According to BLYP, ZnSc2O [R-3m] has a ΔE_f of -1.7 eV per atom.
According to r2SCAN, CsRbNiI₅ [No. 44] has a ΔE_f of -1.1 eV per atom.